{"compound": "trigonal ordered Cd₀.₈₇₅Zn₀.₁₂₅Te", "space_group": "P3m1", "method": "DFT-r2SCAN", "formation enthalpy [eV atom⁻¹]": -0.55}
{"compound": "trigonal AlPSiSe", "space_group": "P3m1", "method": "rev-vdW-DF2", "lowest ω_opt(Γ) (< 0 if imaginary) [1/cm]": 78.54}
{"compound": "BaPt3B2", "space_group": "P6/mmm", "method": "PET-MAD-S 1.6 (machine-learned potential)", "remark": "without LO-TO splitting", "maximum zone-center phonon frequency (no LO-TO splitting) [1/cm]": 486}
{"compound": "tetragonal AlPt₂Mo", "space_group": "P4/mmm", "method": "AM05", "V/N [Å^3/atom]": 14.5}
{"compound": "monoclinic Zr₂Hf₂Se₄STe₃", "space_group": "Pm", "method": "r2SCAN+D3(BJ)", "mean separation ⟨d⟩ between sulfur and its 3 closest neighbors [Å]": 2.548, "mean separation ⟨d⟩ between selenium and its 3 closest neighbors [Å]": 2.683}
{"compound": "tetragonal ZnBeS₂", "space_group": "I-42d", "method": "DFT-PBEsol", "remark": "without LO-TO splitting", "maximum zone-center phonon frequency (no LO-TO splitting) [1/cm]": 572}
{"compound": "rhombohedral InGa₃Zn₂O₈", "space_group": "R-3m", "method": "DFT-PBEsol", "remark": "without LO-TO splitting", "maximum zone-center phonon frequency (no LO-TO splitting) [1/cm]": 650}
{"compound": "tetragonal lanthanum orthoantimonate (LaSbO₄)", "space_group": "I4₁/a", "method": "SevenNet-l3i5+D3(BJ) (machine-learned potential)", "lowest ω_opt(Γ) (< 0 if imaginary) [1/cm]": 76.58}